{"compound": "Sc2SbTe", "space_group": "P4/mmm", "method": "sX-LDA", "theoretical band gap [eV]": 0.0}
{"compound": "Hf₂PtSe₃Te₃", "space_group": "#8", "system": "freestanding sheet, 1-layer", "method": "r2SCAN+D3(BJ)+SOC", "remark": "doubtful: the cells may differ in a second way, such as a distortion that only some of them made, so their differences needn't come from the stated change", "ionization energy [eV]": 4.7}
{"compound": "YAgAl", "space_group": "#187", "system": "(112̄0) facet, d_slab = 9.1 Å", "method": "HSE12s", "theoretical band gap [eV]": 0.0}
{"compound": "Cs₂K₂ZnSb₂", "space_group": "#166", "system": "neutral Sb vacancy, 28-atom supercell", "method": "r²SCAN", "mean outward shift of the defect site's first shell of neighbours [Å]": 0.113, "largest shift of a host atom [Å]": 0.633}
{"compound": "CaIrP", "space_group": "P213", "system": "(001) surface, 6.1 Å film", "method": "GGA-PBEsol", "work function [eV]": 3.7}
{"compound": "GeO2", "space_group": "C2/m", "system": "(001) surface, 19.6 Å film", "method": "HSE", "surface energy [J/m²]": 0.6}
{"compound": "Rb6AsBi", "space_group": "P-6m2", "method": "MACE-MPA-0 (machine-learned potential)", "volume [Å³ per atom]": 48}
{"compound": "Mg₃Y₄Bi", "space_group": "#166", "method": "GGA-PBEsol", "density of states within about 0.2 eV of the Fermi level [states/eV per atom]": 0.774, "shear modulus (Hill average) [GPa]": 23.20, "Young's modulus (Hill average) [GPa]": 60.06, "elastic constant C11 [GPa]": 94.90, "elastic constant C12 [GPa]": 32.53, "elastic constant C13 [GPa]": 18.48}
{"compound": "Mg₄STe₃", "space_group": "#31", "system": "Sb-for-Mg substitution (site 3 of 3), site fraction 1/16", "method": "DFT-LDA", "net spin moment of the cell [μB]": 1, "largest spin moment on one atom [μB]": 0.258}
{"compound": "Ba4CoNi3Ga8", "space_group": "Cm", "method": "PET-OMat-S (machine-learned potential)", "formation energy [eV per atom]": -0.4}
{"compound": "Cu₂HgO₄", "space_group": "#141", "method": "HSE", "theoretical widest gap near the Fermi level [eV]": 2.091, "theoretical gap between filled and empty levels [eV]": 2.091}
{"compound": "TiPt", "system": "slab cut parallel to the (110) plane, around 8 angstroms thick, outermost platinum swapped out for nickel", "method": "GGA-PBEsol", "density of states within about 0.2 eV of the Fermi level [states/eV per atom]": 0.974}
{"compound": "Sc₄Ir₂Si", "space_group": "#166", "system": "(101̄1) facet, d_slab = 15.4 Å", "method": "r²SCAN", "density of states within about 0.2 eV of the Fermi level [states/eV per atom]": 0.616}
{"compound": "BaPt₂InSn", "space_group": "#11", "system": "(0 1 0) facet, d_slab = 9.3 Å", "method": "HSE", "remark": "doubtful: it includes the strain energy of another functional's geometry", "surface energy [J/m²]": 0.8}
{"compound": "Sc₃In₂GaN₆", "space_group": "#164", "system": "P-for-N substitution (next to 3 Ga and 3 In), site fraction 1/18", "method": "SevenNet-l3i5+D3(BJ) (machine-learned potential)", "substitution energy [eV]": 0.7}
{"compound": "In₆Te₂SeS₁₂", "space_group": "#87", "method": "r²SCAN", "formation energy [eV per atom]": -0.5}
{"compound": "PbMn₂O₆", "space_group": "#162", "method": "GGA-PBEsol", "remark": "not the ground state", "bulk modulus [GPa]": 102}
{"compound": "CsRbH₂Br₄", "space_group": "#97", "method": "PET-OMat-S (machine-learned potential)", "bulk modulus [GPa]": 9}
{"compound": "Sr₂RuCoSi₂", "space_group": "#115", "method": "r2SCAN+rVV10", "volume [Å³ per atom]": 24}
{"compound": "CaTi₂O₄", "space_group": "#63", "system": "Ta-for-Ti substitution, site fraction 1/12", "method": "r2SCAN+SOC", "remark": "doubtful: it includes the strain energy of another functional's geometry", "substitution energy [eV]": 2.3}
{"compound": "HgGa2Se2", "space_group": "C2/m", "method": "HSE", "theoretical band gap [eV]": 1.8}
{"compound": "CaPd₂In₇", "space_group": "#139", "system": "neutral In-on-Pd antisite defect, 30-site supercell, all Δμ = 0 relative to the elemental phases", "method": "SevenNet-0 (machine-learned potential)", "formation energy [eV]": 1.5}
{"compound": "Sr4Pt2Au", "space_group": "R-3m", "method": "HSE", "remark": "doubtful: it includes the strain energy of another functional's geometry", "formation energy [eV per atom]": -0.7}
{"compound": "TiW2Mn", "space_group": "P4/nmm", "system": "(100) surface, 8.6 Å film", "method": "r²SCAN", "remark": "doubtful: a missing or small moment may come from starting with too little spin, or none", "work function [eV]": 4.7}
{"compound": "InAl3P2Sb2", "space_group": "R3m", "method": "r2SCAN+SOC", "remark": "doubtful: it includes the strain energy of another functional's geometry", "formation energy [eV per atom]": -0.4}
{"compound": "Ir₂Si", "space_group": "#62", "system": "Sb-for-Ir substitution (site 1 of 2), site fraction 1/16", "method": "SCAN+rVV10", "density of states within about 0.4 eV of the Fermi level [states/eV per atom]": 0.439}
{"compound": "NaTl₂AlF₆", "space_group": "#225", "system": "(1 1 0) facet, d_slab = 11.7 Å", "method": "r2SCAN+rVV10", "ionization energy [eV]": 7.0}
{"compound": "Sn₂OF₅", "space_group": "#12", "system": "Ge-for-Sn substitution (site 1 of 3), x_Ge = 12.5%", "method": "HISS", "theoretical widest gap near the Fermi level [eV]": 4.318, "theoretical gap between filled and empty levels [eV]": 4.318}
{"compound": "Mg₅In₆Ga", "space_group": "#71", "method": "TM", "density of states within about 0.4 eV of the Fermi level [states/eV per atom]": 0.399}
{"compound": "rocksalt SnSe", "space_group": "#225", "system": "Be-for-Sn substitution, site fraction 1/27", "method": "r²SCAN", "remark": "doubtful: the cells may differ in a second way, such as a distortion that only some of them made, so their differences needn't come from the stated change", "substitution energy [eV]": 0.0}
{"compound": "Ta₂WMo", "space_group": "#123", "system": "(1 1 0) facet, d_slab = 4.5 Å", "method": "WC", "remark": "doubtful: it includes the strain energy of another functional's geometry", "surface energy [J/m²]": 3.2}
{"compound": "Ca₅Zn₂Al", "space_group": "#69", "system": "neutral Zn-on-Al antisite defect, 32-atom supercell", "method": "HSE", "density of states within about 0.4 eV of the Fermi level [states/eV per atom]": 0.642}